PBEsol run on TaVO5 (Pm) finished: mean distance d_avg of the 6 nearest atoms from the V site = 1.906 Å